Computed values

wurtzite zinc oxide, defect pair of Al substituting for Zn and Ag substituting for Zn, charge 0, C1 symmetry, local vibrational mode: the 8th highest of 8, in a phonon gap by r2SCAN (remark: its lab check passed, but had no case like this) => harmonic wavenumber 282 cm-1, harmonic frequency ω with an O atom 1.75 Å away from the defect's Al labeled as ¹⁸O instead of ¹⁶O 277 cm-1
gas-phase dissociation ScH(NEtMe)2 → ScH(NEtMe) + NEtMe by ωB97M-V//ωB97X-D3(BJ) (remark: not checked against measurements) => BDE(0 K) 3.76 eV